Computed values

## ZnGeF6 in R-3
r2SCAN results
highest phonon frequency: 695 cm-1
highest longitudinal phonon frequency at gamma: 690 cm-1
mean phonon frequency: 315 cm-1
Debye temperature of the mean phonon frequency: 604 K
widest phonon gap: 54 cm-1
zero point energy: 58.5 meV/atom